When the reaction Ni(acac)2(g) + SiH3N(CH3)2(g) → NiSi(s) + 2 Hacac(g) + CH3NCH2(g) + H2(g) (Hacac: acetylacetone (enol), acac: acetylacetonate) is calculated with optB88-vdW//rev-vdW-DF2 (remark: this method missed its lab check, putting depositions too far uphill), the E_elec(products) − E_elec(reactants) is 0.10 eV, the ΔG at 200 °C with each gas at 1 bar is -1.42 eV, the ΔG at 300 °C with each gas at 1 bar is -1.71 eV and the ΔG at 400 °C with each gas at 1 bar is -2.00 eV.
We ran DFT-PBEsol on Zn diffusion along the coincidence interface of Cu(111) with bcc Ta(110) (14:10 surface unit cells, twist angle 10.2°, in-plane strain in Ta of 3.1% and -2.7%) (remark: the same calculation in r2SCAN missed its lab check; an idealized interface) and found that its migration barrier of the Zn_Cu–V_Cu complex in the [-101] direction is 1.23 eV and its migration barrier of the Zn_Cu–V_Cu complex in the [1-21] direction is 1.23 eV.
When the reaction AlH3(N(CH3)3)* → AlH3* + N(CH3)3* on Al-terminated RuAl(100) precovered with 13.0 F per nm² (1.07 nm² surface supercell) is calculated with harmonic transition-state theory on optB88-vdW//rev-vdW-DF2 (remark: the same calculation in rev-vdW-DF2 missed its lab check on clean surfaces' barriers; the layer rearranges into a higher form than its reference, and a lower one may exist; an adsorbed state may be short-lived; the surface itself rearranges; only an estimate, as no saddle converged; may be too fast, as any rise to the separated fragments isn't counted), the log₁₀ of the forward rate constant kf (s⁻¹) at 200 °C is -1.5, the log₁₀ of the forward rate constant kf (s⁻¹) at 300 °C is 1.1 and the log₁₀ of the forward rate constant kf (s⁻¹) at 400 °C is 2.9.
When a C atom (in a molecule with no bond to the surface; bonded to H, 2 C and Co; one of 5 alike) of intact adsorbed CoCp(CO)2 on hydroxylated α-Al2O3(0001) (15.3 bridging OH/nm²) (surface coverage 0.73 nm⁻²) is calculated with r2SCAN on r2SCAN+rVV10 geometries, the atoms-in-molecules (AIM) charge on C in the ground state is 0.01 e, the QTAIM charge of C in the presence of the core hole, including the hole's charge is -1.25 e, the change in adsorbate Bader electron population from the ground state to the core-hole state (overestimates electron transfer) is 0.07 and the max–min spread in initial-state C 1s chemical shifts among like atoms is 0.40 eV.
We ran r2SCAN+rVV10 on the band of the Si-H stretch of SiH bonded to two Cl and N (one mode per cell) at the reacting site after the step N-H* + SiHCl3 → N-SiHCl2* + HCl on β-Si3N4(0001) covered with NH2 (6.0 nm⁻²) and NH (6.0 nm⁻²) (1.5 nm² supercell) (remark: the product may have lower forms) and found that its average length of the stretching bonds is 1.471 Å and its longitudinal Cartesian force constant between the bonded atoms is 17.5 eV/Å².
We ran DFT-HSE06 on a germanium–titanium defect pair (Ge_Al–Ti_Al) in wurtzite aluminium nitride (space group No. 186) (charge -1, spin 1/2, about Cs symmetry, nucleus: Al with 4 N at 1.88 to 1.90 Å, 3.05 Å from the atom with the most spin, mean of 2 alike) (remark: the isotropic part lacks core polarization) and found that its principal ²⁷Al hyperfine coupling of smallest magnitude is 9.90 MHz, its intermediate-magnitude principal value of the ²⁷Al hyperfine tensor is 10.9 MHz and its ²⁷Al principal hyperfine constant Aii (largest in magnitude) is 11.4 MHz.
When atomic H_ads on the (111) face of aluminium (space group No. 225) (unreconstructed, with the B step (close-packed, with a triangular microfacet), on the vicinal (332) surface with terraces 13.1 Å wide, one H per 8.5 Å of step, with H at the step, bonded to 1 Al of the terrace and 1 Al of the step's edge) is calculated with DFT-PBEsol (remark: not checked against measurements; on a coarse k-mesh; may be a saddle), the site energy referenced to the most favourable position at the step is 0.29 eV.
When Mg-substituted polar orthorhombic ZrO2 with Mg on 6.25% of cation sites and 3.12% of the O sites vacant to compensate it ((001)-oriented film at 0% epitaxial strain, biaxial, one Zr30Mg2O62 special quasirandom structure, uniform switching through the t-phase) is calculated with DFT-r2SCAN (remark: the same calculation in r2SCAN+rVV10 missed its lab check; the polar phase is strongly distorted; probably an upper bound; real films switch at far lower fields), the homogeneous-switching coercive field from the path's steepest slope, forward is 7.6 MV/cm and the intrinsic coercive field for backward switching, from the steepest slope of the energy path is 6.3 MV/cm.